Formula, Case, Theory, Remark, System potential energy measured from that of the unperturbed target and the free projectile [eV]
bare Pt(111), "one impact of a neutral 6.8 eV Xe atom, incident at 45° from the normal, on a line that passes 0.94 Å from Pt at the top and 1.90 Å from Pt at the top, slab at 0 K, at the moment of the greatest force on the projectile", r2SCAN+rVV10 on r2SCAN geometries, "not checked against measurements; one trajectory, not a mean", 1.39